r2SCAN+rVV10 gives a metal–ferroelectric–metal stack (P4mm PbZr0.5Ti0.5O3 (001) film, IrO2 (101) electrodes with O termination, short-circuited) (11 cation planes thick, ending in PbO, ordered alloy, rutile IrO2 strained to fit the film, single domain, at the interface that the polarization points away from) (remark: not checked against measurements; the electrode is strained by up to 5.9%; an interface reacted; the film reconstructed here) a distance along the interface normal from the film's last cations to the 1st electrode layer of 1.77 Å, a corrugation of the electrode plane nearest the film of 0.29 Å, an electrode Bader charge (half nearest the interface) of -0.33 e/nm², a ⟨q_Bader⟩ of the film's outermost O atoms of -1.04 e and a maximum height of the film's O atoms above its outermost cation plane of 0.88 Å.

r2SCAN+rVV10 predicts that a shorted MIM capacitor with a wurtzite Al0.67Sc0.33N(0001) dielectric and Mo(110) electrodes (8 cation planes thick, ordered alloy with zigzag chains of the rarer cation, at -2% biaxial strain, bcc Mo strained to fit the film, abrupt single-domain model, at the interface that the polarization points away from) (remark: not checked against measurements; the electrode is strained by up to 6.3%) has a distance along the interface normal from the film's last cations to the 1st electrode layer of 2.59 Å, a corrugation of the electrode plane nearest the film of 0.52 Å, an electrode Bader charge (half nearest the interface) of 3.88 e/nm², a ⟨q_Bader⟩ of the film's outermost N atoms of -2.01 e and a maximum height of the film's N atoms above its outermost cation plane of 0.90 Å.